WC gives Mg3 S1 Te2 (P-3m1) (+1% biaxial strain in the (10-10) plane) a calculated lowest direct band-gap energy E<sub>dir</sub> of 1.058 eV.

PBEsol predicts that Bi2 K1 Li2 Rb3 (Pm) has a transverse acoustic velocity v<sub>T</sub> in polycrystalline form of 1.333 km/s and an elastic Debye temperature θ<sub>D</sub> of 130.1 K.

PBEsol gives Mg1 Na2 Se4 Sn1 (I-4) (at 1 GPa) a static ε<sub>r</sub> of 10.3.

r2SCAN predicts that Ga2 O1 Sc6 (Fm-3m) has a volume of 18.6 Å³ per atom.